First-principles data

crystal & symmetry & system & method & remark & energy difference ΔE with respect to the R-3m ordered configuration [meV per atom] \\
\hline
Y5Ti3N8 & I4/mmm, #139 & C2/m order with 58% unlike pairs & r²SCAN+SOC & doubtful: it includes the strain energy of another functional's geometry & 71.96 \\